DFT results

| Compound | Symmetry | Method | Result |
|---|---|---|---|
| AsCuNa2(100) slab | Cmcm, #63 | the study of adsorption in HSE06+D4 (starting from r2SCAN's structures) | CO adsorption energy (HSE06+D4) -0.23 eV |
| S3Sb16Se21 | P-1, #2 | HSE06 | theoretical min. direct gap 1.53 eV; theoretical energy gap including spin-orbit interaction 1.38 eV |
| CoNi(01-18) slab | R-3m, #166 | r2SCAN | γ_surf 2.44 J/m² |
| Gd2MgO6Si | P2_1/c, #14 | r2SCAN | magnetic moment per atom 0.00 μB per atom |